First-principles data

When a neutral vacancy on the O sublattice (VO) (site 2 of 6) in ordered Hf1.5Zr1.5N2O3 (#8) (32-site supercell, all Δμ = 0 relative to the elemental phases) is calculated with DFT (LDA) (remark: doubtful: it includes the strain energy of another functional's geometry), the formation energy is 7.46 eV.

We ran DFT-r2SCAN on a neutral In self-interstitial (In_i) in ordered In0.5Al0.5Sb (#156) (36-site supercell, all Δμ = 0 relative to the elemental phases) (remark: doubtful) and found that its formation energy is 1.76 eV.

When a neutral vacancy on the In sublattice (VIn) (site 2 of 4) in In4GaAlAs6 (#1) (36-site supercell, all Δμ = 0 relative to the elemental phases) is calculated with DFT (LDA), the formation energy is 3.19 eV.

We ran r²SCAN+rVV10 on a neutral Ta vacancy in ScTaO4 (C2/c) (24-atom cell, from the pure elements) (remark: doubtful: it includes the strain energy of another functional's geometry) and found that its formation energy is 17.75 eV.